Calculations on KCeVWO6 (No. 8) with r2SCAN+U yield an n-type DOS effective mass of 2.8 m₀, a conduction-band effective DOS at 300 K of 1.2e+20 per cm³, an energy of the next same-spin conduction band above the lowest conduction band of 0.19 eV, a hole effective mass m_p* of 2.9 m₀, a hole density-of-states effective mass of 4.6 m₀ and a hole effective density of states (Nv) at 300 K of 2.4e+20 per cm³.

With HSE06, we obtain for In2Hf3S6 (No. 12) a calculated E_g of 0.00 eV.

Calculations on FePtAs6 (C2/m) with r²SCAN yield a volume of 18.5 Å^3/atom.

Calculations on TaCo4Cu (No. 216) with r²SCAN (remark: metallic, and in good metals electrons carry most of the heat) yield a ratio of bulk to shear moduli (K/G) of 3.26, a longitudinal sound velocity of 5.08 km/s, a shear-wave speed c_s of 2.37 km/s, a mean acoustic wave velocity of 2.67 km/s, a T_Debye of 346 K and a minimum phonon thermal conductivity of 1.0 W/m-K.